* A7 elemental phosphorus, -0.5% uniaxial strain along [1-100]: r2SCAN+D3(BJ) D(E) averaged from about 0.2 eV below to about 0.2 eV above EF 0.154 states/eV per atom, mean carrier speed at the Fermi energy 6.581 10⁵ m/s, strain energy per atom 0.211 meV per atom, uniaxial stress (tension positive) -0.783 GPa
* Ti2Ni5 [R-3m]: DFT (PBEsol) D(E) averaged from about 0.2 eV below to about 0.2 eV above EF 1.457 states/eV per atom, near-EF spin polarization -52.55 %, highest spin magnetic moment among all atomic sites 0.673 μB